GaCo₉Sc₂ (P4/mmm)
functional: GGA-PBEsol
elastic constant C13: 171.7 GPa
elastic constant C33: 203.9 GPa
elastic constant C44: 85.17 GPa
largest spin moment on one atom: 1.616 μB
Poisson's ratio (Hill average): 0.374
longitudinal speed of sound in a polycrystal: 5.542 km/s

Sn4S2SeTe (R3m), on the lattice of Pb4S2SeTe
functional: AM05
theoretical smallest direct gap: 0.412 eV

rhombohedral P, uniaxial strain ∥ [11̄00]: +1%, transverse dimensions constant
functional: PBEsol+D3(BJ)
density of states within about 0.2 eV of the Fermi level: 0.174 states/eV per atom
mean Fermi velocity: 6.349 10⁵ m/s

BiPu (Fm3̄m)
functional: GGA-PBEsol
volume: 31.0 Å³ per atom

Hf5Cd4Al (P4/mmm), +1.5% biaxial strain in the (001) plane
functional: r2SCAN+SOC
density of states within about 0.2 eV of the Fermi level: 0.856 states/eV per atom

LiNbO3-type TiMgO₃, ε_[11̄00] = +1.5%, uniaxial
functional: MGGAC
hole mass (harmonic mean over directions): 2.074 m_e

Ga₄Pd₃CoSr₂ (P4̄m2)
functional: DFT-LDA
density of states within about 0.2 eV of the Fermi level: 0.622 states/eV per atom
spin polarisation near the Fermi level: 4.09 %
largest spin moment on one atom: 0.514 μB

Au₇Mn (Fm3̄m), constrained to the MnRh₇ lattice
functional: GGA-PBEsol
mean distance to the nearest neighbour: 2.663 Å
mean distance from the Au site to its 12 nearest neighbours: 2.663 Å